First-principles data

According to rev-vdW-DF2//r²SCAN+rVV10, the reaction MoO2Cl2 → MoO2Cl2* (between the inhibitors) at a full inhibitor layer of (dimethylamino)trimethylsilane (bound by SiMe3(NMe2) → SiC5H14N* + ½ H2; 1.9 per nm²) on clean (0001) surface of ruthenium (cell footprint 1.57 nm²) (remark: not checked against measurements; the inhibitors move aside, over an unknown barrier) has a reaction energy (from the separated reactants to the adsorbed products) of -2.13 eV.
At the r²SCAN+rVV10//rev-vdW-DF2 level, SiFI2* → SiFI* + I* on the Si-terminated tetragonal WSi2(112) surface (remark: not checked against measurements; the surface itself rearranges) shows a reaction energy (each species adsorbed separately) of -0.42 eV.
According to r²SCAN+rVV10//rev-vdW-DF2, BHCl(a) → BH(a) + Cl(a) on the Mo(110) facet (remark: not checked against measurements) has a reaction energy (each species adsorbed separately) of -0.93 eV.
According to optB88-vdW//rev-vdW-DF2, the reaction Cu(iPr-amd)* + O* → Cu* + CH3CH(CH3)NC(CH3)(O)NCH(CH3)CH3* on Cu(111) (iPr-amd: N,N'-diisopropylacetamidinate) (remark: this method puts whole depositions too far uphill) has a reaction energy (each species adsorbed separately) of 1.55 eV.
According to optB88-vdW//rev-vdW-DF2, the reaction Ir(cyclo[CCH2CH2CHCHCH2CH2CH])(EtCp)* → Ir(EtCp)* + cyclo[CCH2CH2CHCHCH2CH2CH]* on Ir(211) (remark: this method puts whole depositions too far uphill) has a reaction energy (each species adsorbed separately) of -0.53 eV.
At the optB88-vdW//rev-vdW-DF2 level, SiBr4(a) → SiBr3(a) + Br(a) on the Si-terminated (111) face of TiSi2, Strukturbericht C54 (remark: not checked against measurements) shows a reaction energy (each species adsorbed separately) of -0.99 eV.
At the rev-vdW-DF2//r²SCAN+rVV10 level, the reaction Ge2H6(g) → GeH3* + GeH3* (dissociative adsorption; GeH3 goes to the Ge atom and GeH3 to the Si atom) at the two atoms of one dimer (bare Ge and bare Si) on Ge(001)-(2×1) with all other surface sites capped by H (cell cross-section 2.56 nm² parallel to the surface) (remark: not checked against measurements; other bonds change too; the product isn't quite the equation's) shows a reaction energy (from the separated reactants to the product) of -0.86 eV.
According to optB88-vdW//rev-vdW-DF2, decomposition of adsorbed AlH(CH3)2Br to adsorbed AlH(CH3)Br and adsorbed CH3 on Al/Sc-terminated Al3Sc(111) (remark: this method puts whole depositions too far uphill) has a reaction energy (each species adsorbed separately) of 0.07 eV.
At the RPBE//rev-vdW-DF2 level, the reaction Al(N(CH3)2)2* + TiBr4* → Al(N(CH3)2)2Br* + TiBr3* on Al-terminated Al3Ti(110) (remark: this method puts whole depositions too far uphill; the program warned about an electronic state) shows a reaction energy (each species adsorbed separately) of -0.03 eV.
According to optB88-vdW//rev-vdW-DF2, dissociation of adsorbed AlH(CH3)F into Al(CH3)F* and H* on Al-terminated Al3Ta(110) (remark: this method puts whole depositions too far uphill) has a reaction energy (each species adsorbed separately) of 0.67 eV.
At the HSE06-D3(BJ)//r²SCAN+rVV10 level, the reaction N-H* + HfCp(OMe)3 → N-Hf(OMe)3* + CpH (HfCp(OMe)3 = (cyclopentadienyl)trimethoxohafnium) on AlN(0001) slab in which three of every four top aluminum atoms carry NH2 and the fourth carries NH3 (cell footprint 1.00 nm²) (remark: not checked against measurements; the polar slab has an unscreened field) shows a reaction energy (from the separated reactants to the adsorbed products) of -1.08 eV, a reaction energy (from the separated reactants to the separated products) of -0.72 eV, a reaction energy (from the separated reactants to the separated products, with the surface annealed) of -0.87 eV and a desorption energy of the gaseous product of 0.36 eV.
At the r²SCAN+rVV10//rev-vdW-DF2 level, the surface dissociation step CH2C* + * → CHC* + H* on N/Ti-terminated TiN(100) (remark: not checked against measurements) shows a reaction energy (each species adsorbed separately) of 0.86 eV.
According to r²SCAN+rVV10, the reaction O-H* + RuCp2 → O-Ru(C5H5)* + CpH (RuCp2 = bis(cyclopentadienyl)ruthenium) at a full inhibitor layer of bis(dimethylamino)dimethylsilane (bound by SiMe2(NMe2)2 + H* → SiC4H12N* + C2H7N; 2.1 per nm²) on amorphous SiO2 with 4.1 OH per nm² (1.45 nm² cell) (remark: not checked against measurements; one patch of a glass that a learned potential made; the separated products may be too high; the slab has a lower form) has a reaction energy (from the separated reactants to the separated products) of 2.28 eV.
At the rev-vdW-DF2 level, the reaction Al(N(CH3)2)Cl* → AlCl* + N(CH3)2* on Al-terminated θ-CuAl2(001) (remark: this method puts whole depositions too far uphill) shows a reaction energy (each species adsorbed separately) of 0.72 eV.
At the r²SCAN+rVV10//rev-vdW-DF2 level, the reaction SiHF3* → SiHF2* + F* on Si-terminated NiSi2(111) (remark: not checked against measurements) shows a reaction energy (each species adsorbed separately) of -0.57 eV.
At the rev-vdW-DF2 level, the reaction TaHCp2* → TaH(Cp)* + (Cp)* on Si-terminated TaSi2(10-12) (remark: this method puts whole depositions too far uphill) shows a reaction energy (each species adsorbed separately) of -1.00 eV.
At the optB88-vdW//rev-vdW-DF2 level, decomposition of surface-bound cyclo[CH(SiH)CHCHCHCH] to surface cyclopentadienyl and surface SiH on CoSi2(111) terminated by Si (remark: not checked against measurements) shows a reaction energy (each species adsorbed separately) of 0.22 eV.
According to rev-vdW-DF2//r²SCAN+rVV10, the reaction Ru(EtCp)2 → C14H17Ru* + H* (by C-H scission; Ru(EtCp)2 = bis(ethylcyclopentadienyl)ruthenium) on bare WC(0001), ending in W (0.88 nm² cell) (remark: not checked against measurements) has a reaction energy (from the separated reactants to the adsorbed products) of -3.48 eV.
At the rev-vdW-DF2//r²SCAN+rVV10 level, the reaction N-H* + HfCl4 → N-HfCl3* + HCl at a full inhibitor layer of butyltrihydroxysilane (bound by Si(nBu)(OH)3 + NH2* → SiC4H11O3* + NH3; 3.4 per nm²), less one molecule per cell, on amorphous Si3N4 with 4.3 NH2 and 4.3 NH per nm² (1.16 nm² cell) (remark: not checked against measurements; its edge-sharing tetrahedra may be unusually reactive; one patch of a glass that a learned potential made; the reference layer relaxed to a lower form; the separated products may be too high; the slab has a lower form) shows a reaction energy (from the separated reactants to the separated products) of 0.76 eV.
According to rev-vdW-DF2, the decomposition of surface-bound C2H2 to 2 surface-bound CH fragments on the Rh(211) facet (remark: not checked against measurements) has a reaction energy (each species adsorbed separately) of -0.29 eV.
At the r²SCAN+rVV10//rev-vdW-DF2 level, the elementary step AlH(CH3)2* → AlH(CH3)* + CH3* over the Al/Ni termination of NiAl(110) after deposition of 12.8 Al atoms per nm² (0.94 nm² of surface per periodic cell) (remark: this method puts whole depositions too far uphill; an adsorbed state may be short-lived; the surface itself rearranges) shows a reaction energy (each species adsorbed separately) of 0.00 eV.
According to RPBE//rev-vdW-DF2, CHC(CH)OH* → CHCOH* + CH* on Ni(111) (remark: not checked against measurements) has a reaction energy (each species adsorbed separately) of -0.12 eV.
At the r²SCAN+rVV10//rev-vdW-DF2 level, the formation of Ta(NH)* and CH₃OH* from Ta(CH₃O)(NH)* and H* on the nitrogen-terminated (10-11) facet of ε-TaN (remark: this method puts whole depositions too far uphill) shows a reaction energy (each species adsorbed separately) of 2.10 eV.
According to ωB97M-V//r²SCAN+rVV10, the reaction Cl* + Si2H6 → SiH3* + SiH3Cl on Si(100)-(2×1):Cl with one Cl per dimer atom (cell footprint 1.18 nm²) (remark: not checked against measurements) has a reaction energy (from the separated reactants to the separated products) of -0.37 eV.